bare Au(111), reaction H2O → OH* + H* (dissociative adsorption), 1.16 nm² cell by r²SCAN+rVV10 -> Bader charge of the reacting Au atom at the transition state 0.14 e, Bader charge of the reacting O atom at the transition state -1.04 e, Bader charge of the reacting H atom at the transition state 0.17 e